DFT results

DFT-HSE06 run on monoclinic HfO2, Hf-site Nb next to F at an interstitial site, charge -1, spin 1/2, about C1 symmetry, nucleus: Hf with 7 O at 2.05 to 2.26 Å, 3.42 Å from the atom with the most spin finished: spin density integrated over the atom's Voronoi cell = 0.006 electrons, integrated d spin density inside the atomic PAW sphere = 0.006 electrons
DD-PBE0 on HSE06 geometries run on 4H-SiC, C-site O next to C-site S, 4H polytype, charge +1, spin 1/2, on the hexagonal site of C and the hexagonal site of C, about C1 symmetry, nucleus: Si with 1 O at 1.81 Å and 3 C at 1.84 to 1.87 Å, with the most spin (remark: probably depends on the cell's size; sensitive to the k-mesh) finished: spin density integrated over the atom's Voronoi cell = 0.103 electrons